Compound, Space group, Theory, Volume per atom [A^3/atom]
Nb2SeO6, "P2, #3", r2SCAN+rVV10, 13.8